BaNiIn4 (Pmma) was studied in r²SCAN, where its ħω_p equals 3.73 eV, its Fermi-surface rms average of v_F equals 6.24 ×10⁵ m/s, its ρ_0 × λ equals 23.4 ×10⁻¹⁶ Ω m², its minimum plasma frequency equals 3.44 eV, its maximum Drude plasma frequency equals 3.97 eV and its resistivity × MFP along the best axis equals 21.7 ×10⁻¹⁶ Ω m².
Within r2SCAN+U, Ba2Bi2CuZnF14 (C2/c) is found to have an energy above the hull (EAH) of 51 meV per atom, a density of 5.93 g/cc and an E_form (SOC) of -2.903 eV atom⁻¹.
SrRh2Ga (R-3m) was studied in r²SCAN, where its volume-specific absorption cross-section σ_abs/V of a small sphere in H₂O (400–700 nm) equals 23 μm²/μm³ and its volume-specific absorption cross-section σ_abs/V of a small sphere in H₂O (700–1350 nm) equals 4.9 μm²/μm³.
Within r2SCAN+U, Na5Co3F14 (P21/c) is found to have a distance between the nearest cobalt and fluorine atoms of 1.84 Å and a distance between the nearest sodium and fluorine atoms of 2.23 Å.